Computed values

We ran r²SCAN+rVV10//rev-vdW-DF2 on Ru/Si-terminated CsCl-structured RuSi(110) with adsorbed cyclo[C(CCH<sub>2</sub>)CHCHCHCH] (remark: the same calculation in rev-vdW-DF2 missed its lab check on binding energies) and found that its harmonic free energy of adsorption at 10 Pa (200 °C) is -1.31 eV, its harmonic free energy of adsorption at 10 Pa (300 °C) is -0.99 eV and its harmonic free energy of adsorption at 10 Pa (400 °C) is -0.67 eV.
We ran optB88-vdW//rev-vdW-DF2 on Mo(N(CH3)2)4 adsorbed on Si-terminated tetragonal MoSi2(112) (remark: the same calculation in rev-vdW-DF2 missed its lab check on binding energies; some starts fell apart, so it may be short-lived) and found that its harmonic free energy of adsorption at 10 Pa (200 °C) is -0.24 eV, its harmonic free energy of adsorption at 10 Pa (300 °C) is 0.07 eV and its harmonic free energy of adsorption at 10 Pa (400 °C) is 0.38 eV.
When CH3NCO adsorbed on Cu(111) is calculated with r²SCAN+rVV10//rev-vdW-DF2 (remark: the same calculation in rev-vdW-DF2 missed its lab check on binding energies), the harmonic free energy of adsorption at 10 Pa (200 °C) is 0.62 eV, the harmonic free energy of adsorption at 10 Pa (300 °C) is 0.89 eV and the harmonic free energy of adsorption at 10 Pa (400 °C) is 1.16 eV.
When cyclo[CH2CH2CH2CH2CH2] adsorbed on Si-terminated PtSi(011) (axes b < a < c) is calculated with r²SCAN+rVV10//rev-vdW-DF2 (remark: the same calculation in rev-vdW-DF2 missed its lab check on binding energies), the harmonic free energy of adsorption at 10 Pa (200 °C) is 0.67 eV, the harmonic free energy of adsorption at 10 Pa (300 °C) is 0.90 eV and the harmonic free energy of adsorption at 10 Pa (400 °C) is 1.13 eV.
When Si<sub>2</sub>H<sub>6</sub>/Mo(321) is calculated with rev-vdW-DF2 (remark: this method missed its lab check on binding energies; some starts fell apart, so it may be short-lived), the harmonic free energy of adsorption at 10 Pa (200 °C) is -1.59 eV, the harmonic free energy of adsorption at 10 Pa (300 °C) is -1.34 eV and the harmonic free energy of adsorption at 10 Pa (400 °C) is -1.08 eV.
When cyclo-CH(CH<sub>2</sub>CH<sub>3</sub>)CH<sub>2</sub>CH<sub>2</sub>CH<sub>2</sub>CH<sub>2</sub> adsorbed on the Al/Co-terminated CoAl(110) surface is calculated with rev-vdW-DF2 (remark: this method missed its lab check on binding energies), the harmonic free energy of adsorption at 10 Pa (200 °C) is 0.52 eV, the harmonic free energy of adsorption at 10 Pa (300 °C) is 0.79 eV and the harmonic free energy of adsorption at 10 Pa (400 °C) is 1.05 eV.
When CpAl(N(CH<sub>3</sub>)<sub>2</sub>)2 on Al/Rh-terminated RhAl(110) is calculated with r²SCAN+rVV10//rev-vdW-DF2 (remark: the same calculation in rev-vdW-DF2 missed its lab check on binding energies; some starts fell apart, so it may be short-lived), the harmonic free energy of adsorption at 10 Pa (200 °C) is -1.59 eV, the harmonic free energy of adsorption at 10 Pa (300 °C) is -1.22 eV and the harmonic free energy of adsorption at 10 Pa (400 °C) is -0.86 eV.
When SiCl<sub>3</sub>N(CH<sub>3</sub>)<sub>2</sub> adsorbed on the Si-terminated TaSi<sub>2</sub>(10-12) surface is calculated with optB88-vdW//rev-vdW-DF2 (remark: the same calculation in rev-vdW-DF2 missed its lab check on binding energies), the harmonic free energy of adsorption at 10 Pa (200 °C) is 0.53 eV, the harmonic free energy of adsorption at 10 Pa (300 °C) is 0.80 eV and the harmonic free energy of adsorption at 10 Pa (400 °C) is 1.07 eV.
We ran optB88-vdW//rev-vdW-DF2 on ZrBr3 adsorbed on Si-terminated ZrSi2(021) (axes c < a < b) (remark: the same calculation in rev-vdW-DF2 missed its lab check on binding energies) and found that its harmonic free energy of adsorption at 10 Pa (200 °C) is -2.08 eV, its harmonic free energy of adsorption at 10 Pa (300 °C) is -1.80 eV and its harmonic free energy of adsorption at 10 Pa (400 °C) is -1.51 eV.
When CFCOH/Ru(0001) is calculated with rev-vdW-DF2 (remark: this method missed its lab check on binding energies), the harmonic free energy of adsorption at 10 Pa (200 °C) is -3.04 eV, the harmonic free energy of adsorption at 10 Pa (300 °C) is -2.75 eV and the harmonic free energy of adsorption at 10 Pa (400 °C) is -2.47 eV.
When SiH3F adsorbed on Si-terminated Mo5Si3(110) is calculated with RPBE//rev-vdW-DF2 (remark: the same calculation in rev-vdW-DF2 missed its lab check on binding energies), the harmonic free energy of adsorption at 10 Pa (200 °C) is 0.57 eV, the harmonic free energy of adsorption at 10 Pa (300 °C) is 0.82 eV and the harmonic free energy of adsorption at 10 Pa (400 °C) is 1.06 eV.
We ran optB88-vdW//rev-vdW-DF2 on SiI<sub>2</sub> adsorbed on the NiSi (010) facet terminated by nickel and silicon (b axis shortest, c axis longest) (remark: the same calculation in rev-vdW-DF2 missed its lab check on binding energies) and found that its harmonic free energy of adsorption at 10 Pa (200 °C) is -1.66 eV, its harmonic free energy of adsorption at 10 Pa (300 °C) is -1.39 eV and its harmonic free energy of adsorption at 10 Pa (400 °C) is -1.12 eV.
When H<sub>2</sub> adsorbed on Al<sub>3</sub>Sc(111) exposing both Al and Sc atoms is calculated with r²SCAN+rVV10//rev-vdW-DF2 (remark: the same calculation in rev-vdW-DF2 missed its lab check on binding energies), the harmonic free energy of adsorption at 10 Pa (200 °C) is 0.64 eV, the harmonic free energy of adsorption at 10 Pa (300 °C) is 0.82 eV and the harmonic free energy of adsorption at 10 Pa (400 °C) is 1.00 eV.
We ran rev-vdW-DF2 on SiCl<sub>3</sub>N(CH<sub>3</sub>)<sub>2</sub> adsorbate on Ni-terminated δ-Ni<sub>2</sub>Si(100) (lattice axes b < a < c) (remark: this method missed its lab check on binding energies) and found that its harmonic free energy of adsorption at 10 Pa (200 °C) is 0.04 eV, its harmonic free energy of adsorption at 10 Pa (300 °C) is 0.34 eV and its harmonic free energy of adsorption at 10 Pa (400 °C) is 0.63 eV.
When H<sub>2</sub>/Pt(111) is calculated with rev-vdW-DF2 (remark: this method missed its lab check on binding energies), the harmonic free energy of adsorption at 10 Pa (200 °C) is 0.65 eV, the harmonic free energy of adsorption at 10 Pa (300 °C) is 0.78 eV and the harmonic free energy of adsorption at 10 Pa (400 °C) is 0.91 eV.
When SiCl2F2 adsorbed on Co/Si-terminated CoSi(100) is calculated with rev-vdW-DF2 (remark: this method missed its lab check on binding energies; an adsorbed state has a lower form, perhaps behind a barrier), the harmonic free energy of adsorption at 10 Pa (200 °C) is 0.73 eV, the harmonic free energy of adsorption at 10 Pa (300 °C) is 0.97 eV and the harmonic free energy of adsorption at 10 Pa (400 °C) is 1.21 eV.
We ran RPBE//rev-vdW-DF2 on BH<sub>2</sub>Cl/Rh(211) (remark: the same calculation in rev-vdW-DF2 missed its lab check on binding energies) and found that its harmonic free energy of adsorption at 10 Pa (200 °C) is -0.39 eV, its harmonic free energy of adsorption at 10 Pa (300 °C) is -0.13 eV and its harmonic free energy of adsorption at 10 Pa (400 °C) is 0.12 eV.
When Al(N(CH3)2)Cl2 adsorbed on Al/Ir-terminated IrAl(110) is calculated with RPBE//rev-vdW-DF2 (remark: the same calculation in rev-vdW-DF2 missed its lab check on binding energies), the harmonic free energy of adsorption at 10 Pa (200 °C) is 0.26 eV, the harmonic free energy of adsorption at 10 Pa (300 °C) is 0.55 eV and the harmonic free energy of adsorption at 10 Pa (400 °C) is 0.83 eV.
We ran r²SCAN+rVV10//rev-vdW-DF2 on Ni(acac)2 adsorbed on Al/Ni-terminated NiAl(110) (acac: acetylacetonate) (remark: the same calculation in rev-vdW-DF2 missed its lab check on binding energies) and found that its harmonic free energy of adsorption at 10 Pa (200 °C) is -1.00 eV, its harmonic free energy of adsorption at 10 Pa (300 °C) is -0.72 eV and its harmonic free energy of adsorption at 10 Pa (400 °C) is -0.45 eV.
When SiH<sub>3</sub>I on Si-terminated C54-TiSi<sub>2</sub>(111) is calculated with r²SCAN+rVV10//rev-vdW-DF2 (remark: the same calculation in rev-vdW-DF2 missed its lab check on binding energies; a pose with a barely broken bond is lower; some starts fell apart, so it may be short-lived), the harmonic free energy of adsorption at 10 Pa (200 °C) is 0.78 eV, the harmonic free energy of adsorption at 10 Pa (300 °C) is 1.00 eV and the harmonic free energy of adsorption at 10 Pa (400 °C) is 1.22 eV.
We ran optB88-vdW//rev-vdW-DF2 on HI on (010)-oriented ScSi with a mixed Sc/Si terminating layer (crystal axes chosen so that c < a < b) (remark: the same calculation in rev-vdW-DF2 missed its lab check on binding energies) and found that its harmonic free energy of adsorption at 10 Pa (200 °C) is 0.33 eV, its harmonic free energy of adsorption at 10 Pa (300 °C) is 0.55 eV and its harmonic free energy of adsorption at 10 Pa (400 °C) is 0.76 eV.
We ran rev-vdW-DF2 on SiCl(CH<sub>3</sub>)<sub>3</sub>/Ir(111) (remark: this method missed its lab check on binding energies) and found that its harmonic free energy of adsorption at 10 Pa (200 °C) is 0.56 eV, its harmonic free energy of adsorption at 10 Pa (300 °C) is 0.80 eV and its harmonic free energy of adsorption at 10 Pa (400 °C) is 1.03 eV.
We ran rev-vdW-DF2 on SiI<sub>4</sub> adsorbed on the Si-terminated CoSi<sub>2</sub>(111) surface (remark: this method missed its lab check on binding energies) and found that its harmonic free energy of adsorption at 10 Pa (200 °C) is 0.61 eV, its harmonic free energy of adsorption at 10 Pa (300 °C) is 0.88 eV and its harmonic free energy of adsorption at 10 Pa (400 °C) is 1.14 eV.
We ran rev-vdW-DF2 on AlClI<sub>2</sub> adsorbed on the Al-terminated Al<sub>3</sub>Ta(110) surface (remark: this method missed its lab check on binding energies) and found that its harmonic free energy of adsorption at 10 Pa (200 °C) is -1.19 eV, its harmonic free energy of adsorption at 10 Pa (300 °C) is -0.92 eV and its harmonic free energy of adsorption at 10 Pa (400 °C) is -0.65 eV.
When AlCpI2 adsorbed on Al-terminated θ-CuAl2(001) is calculated with r²SCAN+rVV10//rev-vdW-DF2 (remark: the same calculation in rev-vdW-DF2 missed its lab check on binding energies; an adsorbate has partly split), the harmonic free energy of adsorption at 10 Pa (200 °C) is -0.66 eV, the harmonic free energy of adsorption at 10 Pa (300 °C) is -0.40 eV and the harmonic free energy of adsorption at 10 Pa (400 °C) is -0.14 eV.
We ran optB88-vdW//rev-vdW-DF2 on CH<sub>3</sub>C(CH<sub>3</sub>)O adsorbed on the Al-terminated Al<sub>3</sub>Ti(110) surface (remark: the same calculation in rev-vdW-DF2 missed its lab check on binding energies) and found that its harmonic free energy of adsorption at 10 Pa (200 °C) is 0.08 eV, its harmonic free energy of adsorption at 10 Pa (300 °C) is 0.37 eV and its harmonic free energy of adsorption at 10 Pa (400 °C) is 0.66 eV.
We ran r²SCAN+rVV10//rev-vdW-DF2 on CH<sub>3</sub>CH(CH<sub>3</sub>)CH<sub>3</sub> adsorbed on TiN(100) exposing both N and Ti atoms (remark: the same calculation in rev-vdW-DF2 missed its lab check on binding energies) and found that its harmonic free energy of adsorption at 10 Pa (200 °C) is 0.60 eV, its harmonic free energy of adsorption at 10 Pa (300 °C) is 0.82 eV and its harmonic free energy of adsorption at 10 Pa (400 °C) is 1.03 eV.
We ran r²SCAN+rVV10//rev-vdW-DF2 on Al-terminated RuAl(100) with an adsorbed I atom (remark: the same calculation in rev-vdW-DF2 missed its lab check on binding energies) and found that its harmonic free energy of adsorption at 10 Pa (200 °C) is -2.12 eV, its harmonic free energy of adsorption at 10 Pa (300 °C) is -1.92 eV and its harmonic free energy of adsorption at 10 Pa (400 °C) is -1.71 eV.
When CF4 adsorbed on W(110) is calculated with optB88-vdW//rev-vdW-DF2 (remark: the same calculation in rev-vdW-DF2 missed its lab check on binding energies), the harmonic free energy of adsorption at 10 Pa (200 °C) is 0.84 eV, the harmonic free energy of adsorption at 10 Pa (300 °C) is 1.04 eV and the harmonic free energy of adsorption at 10 Pa (400 °C) is 1.24 eV.
When SiClI3 adsorbed on Si-terminated Mo3Si(110) is calculated with rev-vdW-DF2 (remark: this method missed its lab check on binding energies; some starts fell apart, so it may be short-lived), the harmonic free energy of adsorption at 10 Pa (200 °C) is -1.07 eV, the harmonic free energy of adsorption at 10 Pa (300 °C) is -0.80 eV and the harmonic free energy of adsorption at 10 Pa (400 °C) is -0.53 eV.
When SiBr<sub>2</sub> adsorbed on Si-terminated t-WSi<sub>2</sub>(112) is calculated with optB88-vdW//rev-vdW-DF2 (remark: the same calculation in rev-vdW-DF2 missed its lab check on binding energies), the harmonic free energy of adsorption at 10 Pa (200 °C) is -0.89 eV, the harmonic free energy of adsorption at 10 Pa (300 °C) is -0.63 eV and the harmonic free energy of adsorption at 10 Pa (400 °C) is -0.36 eV.